Within r2SCAN+rVV10, a surface Ti atom (bonded to 8 Si, and to O of the adsorbate; 0.1 Å above the adsorbate-free surface's top heavy atom; one of 2 alike) beside intact adsorbed MoO2Cl2 on bare C54-TiSi2(001) (coverage 0.64 per nm²) (remark: the thin slab distorts; the surface is metastable, as it has a lower form; partly dissociated, with a bond stretched by over 18%; at best metastable, as a reacted form is lower) is found to have a min. Ti-Si bond distance of 2.65 Å, a maximum Ti–Si bond length of 2.87 Å and a titanium–oxygen bond distance to the adsorbate of 1.87 Å.